Calculated properties

Within r²SCAN, Pd₈AgBi₂ [Immm] is found to have a Bi 6p orbital occupancy per atom of 3.0 and a Bi 6p-band center vs. E_F (occupied states) of -4.10 eV. KCuCl2F [I4/mcm] was studied in r2SCAN+U, where its K 3p orbital occupancy per atom equals 6.0, its centroid of the occupied K 3p PDOS (E_VBM = 0) equals -11.52 eV, its Cu 3d orbital occupancy per atom equals 9.2, its centroid of the occupied Cu 3d PDOS (E_VBM = 0) equals -3.48 eV, its Cl 3p orbital occupancy per atom equals 5.7 and its centroid of the occupied Cl 3p PDOS (E_VBM = 0) equals -1.52 eV. Within r²SCAN, Rb₄KPd₃F₁₂ [Im3̄m] is found to have a Rb 4p orbital occupancy per atom of 6.0, a Rb 4p-band center vs. E_F (occupied states) of -9.94 eV, a K 3p orbital occupancy per atom of 5.9, a K 3p-band center vs. E_F (occupied states) of -11.80 eV, a Pd 4d orbital occupancy per atom of 8.2 and a Pd 4d-band center vs. E_F (occupied states) of -2.61 eV. MgMnWO6 [P42nm] was studied in r2SCAN+U, where its Mn 3d orbital occupancy per atom equals 4.7, its centroid of the occupied Mn 3d PDOS (E_VBM = 0) equals -4.34 eV, its W 5d orbital occupancy per atom equals 2.9, its centroid of the occupied W 5d PDOS (E_VBM = 0) equals -4.80 eV, its O 2p orbital occupancy per atom equals 5.0 and its centroid of the occupied O 2p PDOS (E_VBM = 0) equals -3.06 eV.